GaN, complex of Fe at the Ga position and Mg at the Ga position (Fe_{Ga}–Mg_{Ga}), charge 0, spin 2, about Cs symmetry, nucleus: Ga with 4 N at 1.94 to 1.99 Å, 3.18 Å from the atom with the most spin, mean of 2 alike
functional: DD-PBE0 on HSE06 geometries
⁶⁹Ga nuclear quadrupole coupling eQV_zz/h: 14.3 MHz
spin density integrated over the atom's Voronoi cell: 0.006 electrons

β-Ga2O3 (C2/m, #12), complex of S at the O position and a vacant O site (S_{O}–Va_{O}), charge +1, spin 1/2, on the O site with 3 Ga at a mean 1.91 Å and the O site with 3 Ga at a mean 1.91 Å, about C1 symmetry, nucleus: Ga with 5 O at 1.93 to 2.09 Å and 1 S at 2.37 Å, 4.5 Å from the atom with the most spin
functional: DD-PBE0 on HSE06 geometries
remark: this charge is never the stable one
⁶⁹Ga nuclear quadrupole coupling eQV_zz/h: 6.77 MHz
spin density integrated over the atom's Voronoi cell: 0.017 electrons